First-principles data

formula  space group  system  functional  strain energy E_s [meV per atom]  half-trace of the in-plane stress tensor (compression negative) [GPa]
anatase TiO2  I41/amd  +4.5% biaxial strain in the (110) plane, other dimensions held  PET-MAD-S 1.6 (machine-learned potential)  50.63  14.77
tetragonal Sn₂GeSi  P4̄m2  +3.6% (001) biaxial strain, out-of-plane dimension fixed  SevenNet-l3i5 (machine-learned potential)  24.94  3.619